Computed values

| crystal | space group | case | functional | remark | result | observed |
|---|---|---|---|---|---|---|
| Hf₃S₄Se₂ | P31m | neutral antisite sulfur on the selenium sublattice (S_Se), 27 atoms per supercell, pure elements as reference | PET-OMAD-S+D3(BJ) (machine-learned potential) | - | formation energy E_f -0.6 eV | - |
| hcp Hf | P63/mmc | - | r2SCAN | - | lattice parameter a 3.195 Å; cell parameter along the c axis 5.031 Å | a = 3.197, c = 5.057 Å (alpha, close-packed hexagonal) |
| RuCo₂CuAl₄ | P4/mmm | gallium replacing cobalt (Ga_Co) (site 1 of 2), site fraction 1/8 | MACE-MPA-0 (machine-learned potential) | - | substitutional energy 1.4 eV | - |
| Hf2TiVN4 | R-3m | (11-20) surface, 4.6 Å film | r2SCAN | - | DOS near EF (about ±0.2 eV) 0.604 states/eV per atom | - |
| Ba₃Au₂Zn₂P₄ | P3̄m1 | neutral vacant gold site (Va_Au), 33 atoms per supercell, pure elements as reference | PET-OMat-S (machine-learned potential) | - | formation energy E_f 0.7 eV | - |
| MnSbS2Cl | Pnma | (010) surface, 3.8 Å film | r2SCAN | not the ground state | calculated VBM–CBM gap 2.1 eV | - |
| MoNiCu₂ | P4mm | (110) face, film 5.5 angstroms in thickness | r2SCAN | - | nearest-neighbor distance averaged over all atoms 2.471 Å; slab thickness between the outermost nuclei 3.586 Å; shortest nearest-neighbor distance 2.436 Å | - |
| Zr₃Cu₄Al₂ | C2/m | (110) face, film 7.6 angstroms in thickness | MACE-MPA-0 (machine-learned potential) | - | specific surface energy 1.7 J m⁻² | - |
| Ca₃Au₄Zn₂In₂ | P3̄m1 | neutral antisite indium on the gold sublattice (In_Au) (3-fold site), 33 atoms per supercell, pure elements as reference | PBEsol | - | formation energy E_f 0.6 eV | - |
| Zr4NbC4 | I4/m | Ti substituting for Zr, 1 in 16 | r2SCAN | - | substitutional energy 0.3 eV | - |
| Zr₃SSe₃Te₂ | P3m1 | niobium replacing zirconium (Nb_Zr) (site 3 of 3), site fraction 1/12 | rev-vdW-DF2 | - | DOS near EF (about ±0.4 eV) 0.342 states/eV per atom | - |
| Cu2GeS3 | Imm2 | Mo substituting for Cu, 1 in 10 | HSE06 | - | DOS near EF (about ±0.4 eV) 0.095 states/eV per atom | - |
| ordered ReS₀.₅Te₁.₅ | P1̄ | - | TPSSh | - | calculated largest Eg near the Fermi energy 0.821 eV; calculated highest occupied to lowest unoccupied eigenvalue gap 0.821 eV | - |
| HfVS2Se2 | C2/m | sheet, 1 layer | HSE06+D3(BJ) | doubtful: it includes the strain energy of another functional's geometry | ΔHf -1.1 eV atom⁻¹ | - |
| MgInAlO₄ | Cm | cadmium replacing aluminum (Cd_Al) (4-fold site), site fraction 1/4 | PBEsol | - | total magnetization of the cell 0.937 Bohr magnetons; max. atomic spin moment ms 0.137 Bohr magnetons | - |
| Y₂Ir₃CoGa₄ | P4̄m2 | neutral vacant iridium site (Va_Ir) (4-fold site), 30 atoms per supercell, pure elements as reference | PBEsol | - | formation energy E_f 1.0 eV | - |